Computed values

Mo (Im-3m), pair of substitutional titanium (replacing molybdenum) and interstitial carbon atoms, supercell of 108 sites, pair distance 3.52 Å, 2 shared host neighbours, C with 6 neighbouring Mo by DFT (r2SCAN) -> closest C-Mo contact 1.95 Å